r2SCAN+rVV10 predicts that YLuAt₆ (space group No. 38) (remark: doubtful: it includes the strain energy of another functional's geometry) has an energy of mixing from LuAt3 and YAt3 in the Cmcm structure of 2.738 meV/atom.